At the transition-state theory on optB88-vdW//r2SCAN+rVV10 level, the reaction Ru(tmm)(CO)3 → Ru(tmm)(CO)2* + CO (Ru(tmm)(CO)3 = tricarbonyl(trimethylenemethane)ruthenium) at a full inhibitor layer of trimethoxy(propyl)silane (bound by Si(nPr)(OMe)3 + H* → SiC5H13O2* + CH4O; 2.5 per nm²), less one molecule per cell, on amorphous HfO2 with 6.7×10¹⁴ OH/cm² (1.19 nm² cell, gas at 10 Pa) (remark: not checked against measurements; one patch of a glass that a learned potential made; with estimated vibrations) shows a log10 of the surface reaction rate constant relative to the adsorbed state, k in s⁻¹, T = 250 °C of -6.2. At the RPBE//rev-vdW-DF2 level, C2H6* → C2H5* + H* on the Si-terminated (10-11) surface of hexagonal MoSi2 shows a saddle-point energy with respect to the gaseous reactant of 1.88 eV. At the DFT-HSE06 level, interstitially incorporated H close to where the SiO2 film meets the Si(001) substrate in model 2 (0.1 Å into the Si from interface 2, bonded to 2 Si at charge +1, bonded to 1 Si at charge -1) (remark: one site in one model; includes a wider rearrangement of the stack; this method missed its lab check; includes rebonding) shows an E − Ev of Si for the vertical 0 → +1 transition of 0.01 eV, an E(q = +1, geometry of q = 0) − E(q = +1, relaxed geometry) of 0.94 eV and a ΔQ = (Σ mi ΔR_i²)^½ between charge states +1 and 0 of 14.5 amu^½ Å. According to DFT-r2SCAN, an O atom (bonded to 1 In and 2 Zn; 2.72 Å from the defect) at an O vacancy holding one H (charge +1; as H on metal; the missing O was bonded to 3 In; nearest metals In at 2.2 Å, In at 2.2 Å, In at 3.0 Å, Zn at 3.2 Å and In at 3.7 Å) in InGaZnO4 (amorphous, low density, 4.75 g/cm³) (remark: such values missed their lab check; a learned potential made the glass) has a nuclear quadrupole coupling constant C_Q of ¹⁷O of 6.20 MHz and an EFG asymmetry parameter η of 0.13.